Calculated properties

| formula | symmetry | method | result |
|---|---|---|---|
| ordered In0.6Ga0.2Al0.2N | Cm, no. 8 | PET-OMat-S+D3(BJ) (machine-learned potential) | lowest optical phonon at the zone centre (negative if imaginary) 85.08 cm⁻¹ |
| Sr2PdPtBi2 | Pc | MACE-MPA-0 (machine-learned potential) | volume 29.3 Å³/atom |